Computed values

We ran rev-vdW-DF2 on an adlayer of atomic Si on Si-terminated MnP-type RhSi(011) (axes b < a < c) (1.58 nm² cell) and found that its work function Φ at 16.4 nm⁻² is 4.83 eV, its mean Bader charge per adsorbate at 16.4 per nm² is 0.10 e, its work function Φ at 17.7 nm⁻² is 4.78 eV and its mean Bader charge per adsorbate at 17.7 per nm² is 0.09 e.
When pseudomorphic Re on Au(110) (1 monolayer) is calculated with r2SCAN+rVV10 (remark: includes a change of the substrate itself; a form with a torn or sheared substrate is lower), the work function, φ is 4.80 eV, the nearest-neighbour distance between first-layer atoms and substrate Au atoms is 2.66 Å, the Bader charge q per atom, first atomic layer is 0.46 e, the abs(μ_spin) per atom (Hirshfeld, top layer) is 1.09 μ_B and the d-band center of the top layer relative to the Fermi level is -0.96 eV.
When an adlayer of atomic H on Si-terminated CoSi2(111) (1.12 nm² cell) is calculated with rev-vdW-DF2, the work function Φ at 10.8 nm⁻² is 4.57 eV, the mean Bader charge per adsorbate at 10.8 per nm² is -0.47 e, the work function Φ at 13.5 nm⁻² is 4.83 eV, the mean Bader charge per adsorbate at 13.5 per nm² is -0.49 e, the work function Φ at 16.1 nm⁻² is 4.82 eV and the mean Bader charge per adsorbate at 16.1 per nm² is -0.44 e.
When a free-standing 1.24 nm diameter [0001] nanowire of Os (P63/mmc) (37 atoms per repeat) is calculated with r2SCAN (remark: this method missed its lab check on elements' work functions; magnetic here, unlike the bulk, perhaps spuriously), the electron work function is 4.99 eV.
We ran RPBE//r2SCAN+rVV10 on H/Cu(111) with 4.6 H atoms nm⁻² adsorbed on the originally clean surface (cell area 0.66 nm²) (remark: r2SCAN+rVV10 missed its lab check on level shifts) and found that its E_vac − EF is 4.66 eV and its work function change upon surface modification is 0.00 eV.
We ran r2SCAN on a free-standing 1.24 nm diameter [110] nanowire of Ir (Fm-3m) (23 atoms per repeat) (remark: this method missed its lab check on elements' work functions; magnetic here, unlike the bulk, perhaps spuriously) and found that its electron work function is 5.29 eV.
When an adlayer of CH3O on Mo/Si-terminated tetragonal MoSi2(110) (1.25 nm² cell) is calculated with rev-vdW-DF2, the work function Φ at 5.6 nm⁻² is 3.58 eV, the mean Bader charge per adsorbate at 5.6 per nm² is -0.68 e, the work function Φ at 6.4 nm⁻² is 3.63 eV, the mean Bader charge per adsorbate at 6.4 per nm² is -0.66 e, the work function Φ at 7.2 nm⁻² is 3.51 eV and the mean Bader charge per adsorbate at 7.2 per nm² is -0.68 e.
We ran rev-vdW-DF2 on an adlayer of NO on Ni/Si-terminated NiSi(111) (1.16 nm² cell) (remark: the surface itself rearranges; at best metastable in rev-vdW-DF2) and found that its work function Φ at 10.4 nm⁻² is 5.58 eV and its mean Bader charge per adsorbate at 10.4 per nm² is -1.36 e.
When acetylacetonate adsorbed on Ru(10-11) (0.93 nm² cell, acac: acetylacetonate) is calculated with rev-vdW-DF2, the work function Φ at 1.1 nm⁻² is 4.27 eV, the mean Bader charge per adsorbate at 1.1 per nm² is -1.07 e, the work function Φ at 2.2 nm⁻² is 3.68 eV, the mean Bader charge per adsorbate at 2.2 per nm² is -1.04 e, the work function Φ at 3.2 nm⁻² is 3.07 eV and the mean Bader charge per adsorbate at 3.2 per nm² is -0.90 e.
When pseudomorphic Zn on clean ZrN(100) (3 ML film) is calculated with r2SCAN+rVV10, the work function, φ is 3.84 eV, the nearest-neighbour distance between first-layer atoms and substrate N atoms is 2.06 Å, the Bader charge q per atom, first atomic layer is 0.04 e and the abs(μ_spin) per atom (Hirshfeld, top layer) is 0.00 μ_B.
When OH adsorbed on Rh(211) (A = 1.07 nm²) is calculated with rev-vdW-DF2, the work function Φ at 7.5 nm⁻² is 4.87 eV, the mean Bader charge per adsorbate at 7.5 per nm² is -0.42 e, the work function Φ at 11.2 nm⁻² is 5.68 eV, the mean Bader charge per adsorbate at 11.2 per nm² is -0.39 e, the work function Φ at 15.0 nm⁻² is 5.83 eV and the mean Bader charge per adsorbate at 15.0 per nm² is -0.37 e.
We ran r2SCAN+rVV10 on initially bare Mo(110), after adsorbing 21.5 F per nm² (0.84 nm² cell) (remark: a rebuilt layer, which a real surface needn't reach; this method missed its lab check on level shifts) and found that its E_vac − EF is 6.55 eV and its work function change upon surface modification is 1.89 eV.
When CH adlayer on Si-terminated C54-TiSi2(111) (A = 1.36 nm²) is calculated with rev-vdW-DF2 (remark: lies above a mixture of thinner and denser layers in rev-vdW-DF2), the work function Φ at 6.6 nm⁻² is 3.98 eV and the mean Bader charge per adsorbate at 6.6 per nm² is -1.77 e.
We ran PBEsol on rescaled r2SCAN geometries on a freestanding (001) thin film (t = 1.02 nm) of AlTi (P4/mmm, #123) (5 atomic layers thick, Al-terminated on both sides, indices refer to the four-atom unit cell) (remark: this method missed its lab check on elements' work functions) and found that its electron work function is 4.21 eV.
We ran r2SCAN+rVV10 on pseudomorphic Au on Ag(111) (3 monolayers) and found that its work function, φ is 5.26 eV, its nearest-neighbour distance between first-layer atoms and substrate Ag atoms is 2.89 Å, its Bader charge q per atom, first atomic layer is -0.08 e, its abs(μ_spin) per atom (Hirshfeld, top layer) is 0.00 μ_B and its d-band center of the top layer relative to the Fermi level is -3.62 eV.
We ran rev-vdW-DF2 on an adlayer of MoCp on Si-terminated Mo3Si(110) (2.03 nm² cell) (remark: a forced packing, past saturation) and found that its work function Φ at 4.4 nm⁻² is 3.53 eV, its mean Bader charge per adsorbate at 4.4 per nm² is 0.11 e, its work function Φ at 5.9 nm⁻² is 3.67 eV and its mean Bader charge per adsorbate at 5.9 per nm² is 0.07 e.
When the Si-terminated ZrSi2(021) surface with an adsorbed NH2 layer (lattice constants c < a < b) (A = 0.92 nm²) is calculated with rev-vdW-DF2 (remark: the surface itself rearranges), the work function Φ at 14.2 nm⁻² is 2.19 eV and the mean Bader charge per adsorbate at 14.2 per nm² is -0.78 e.
We ran rev-vdW-DF2 on an adlayer of dmbd on Ru/Si-terminated CsCl-type RuSi(110) (0.97 nm² cell, dmbd: 2,3-dimethylbutadiene) and found that its work function Φ at 1.0 nm⁻² is 4.18 eV, its mean Bader charge per adsorbate at 1.0 per nm² is -0.22 e, its work function Φ at 2.1 nm⁻² is 3.99 eV, its mean Bader charge per adsorbate at 2.1 per nm² is -0.54 e, its work function Φ at 3.1 nm⁻² is 3.93 eV and its mean Bader charge per adsorbate at 3.1 per nm² is -0.50 e.
We ran r2SCAN on a suspended 0.65 nm diameter [111]-oriented nanowire of AlNi (Pm-3m, #221) (Al7Ni7 per period, 14 atoms in total) (remark: this method missed its lab check on elements' work functions) and found that its electron work function is 4.44 eV.
When pseudomorphic Ag on clean W-terminated WC(0001) (3 ML film) is calculated with r2SCAN+rVV10, the work function, φ is 4.26 eV, the nearest-neighbour distance between first-layer atoms and substrate W atoms is 2.88 Å, the Bader charge q per atom, first atomic layer is -0.18 e, the abs(μ_spin) per atom (Hirshfeld, top layer) is 0.00 μ_B and the d-band center of the top layer relative to the Fermi level is -4.44 eV.
When a pseudomorphic Re overlayer on Nb(100) (3 ML film) is calculated with r2SCAN+rVV10, the work function, φ is 4.42 eV, the nearest-neighbour distance between first-layer atoms and substrate Nb atoms is 2.76 Å, the Bader charge q per atom, first atomic layer is -0.61 e, the abs(μ_spin) per atom (Hirshfeld, top layer) is 0.00 μ_B and the d-band center of the top layer relative to the Fermi level is -0.95 eV.
We ran RPBE on rescaled r2SCAN geometries on a suspended 0.61 nm diameter [111]-oriented nanowire of ScAl3 (Pm-3m, #221) (Al9Sc3 per period, 12 atoms in total) (remark: this method missed its lab check on elements' work functions) and found that its electron work function is 3.78 eV.
When a freestanding (111) thin film (t = 0.2 nm) of Co (Fm-3m, #225) (number of atomic layers N = 1) is calculated with RPBE on rescaled PBEsol geometries (remark: this method missed its lab check on elements' work functions), the electron work function is 4.80 eV.
We ran rev-vdW-DF2 on an adlayer of NH3 on the Si-terminated (110) surface of Mo5Si3 (A = 1.01 nm²) (remark: a forced packing, past saturation) and found that its work function Φ at 6.0 nm⁻² is 2.17 eV and its mean Bader charge per adsorbate at 6.0 per nm² is -0.10 e.